Calculated properties

When HfO2:Ba (3.12 cat%) in the monoclinic P21/c phase with compensating V_O on 1.56% of sites (clamped to the polar phase's (111) plane at +2% biaxial strain, in its own lowest orientation, one quasi-random Hf31BaO63 cell) is calculated with r2SCAN+rVV10 (remark: not checked against measurements), the energy relative to the polar Pca21 film is -10.0 meV per formula unit.